Simulation summary

According to LDA, Ti3NbAl2 (space group P-3m1) has a DOS near EF (about ±0.2 eV) of 0.961 states/eV per atom.